Compound, Symmetry, Case, Method, Result
β-silicon nitride, -, "Ti atom occupying a Si lattice site (TiSi), charge -2, spin 1, about Cs symmetry, nucleus: N with 3 Si at 1.72 to 1.76 Å, 3.25 Å from the atom with the most spin", HSE06 hybrid DFT, ¹⁴N Fermi contact hyperfine constant 4.62 MHz; ¹⁴N dipolar HFCC A_dip (A∥ = A_iso + 2A_dip) 0.37 MHz; quadrupolar coupling constant C_Q for nitrogen-14 -2.30 MHz; electric field gradient asymmetry parameter 0.23; net unpaired spin inside the atomic Voronoi polyhedron 0.023 electrons; s-orbital spin population in the atom's PAW sphere 0.003 electrons
wurtzite gallium nitride, P6_3mc, "Fe atom occupying a Ga lattice site next to a N monovacancy (FeGa–VN), charge 0, spin 2, about Cs symmetry, nucleus: N with 3 Ga at 1.91 to 1.94 Å and 1 Fe at 2.02 Å, 2.02 Å from the atom with the most spin, mean of 2 alike", PBEsol on HSE06 geometries, ¹⁴N Fermi contact hyperfine constant 3.15 MHz; ¹⁴N dipolar HFCC A_dip (A∥ = A_iso + 2A_dip) 0.72 MHz; quadrupolar coupling constant C_Q for nitrogen-14 -0.68 MHz; net unpaired spin inside the atomic Voronoi polyhedron 0.106 electrons